Q: What does HSE06 give for MgGa5 [C2/m]?
A: The DOS near EF (about ±0.2 eV) is 0.306 states/eV per atom.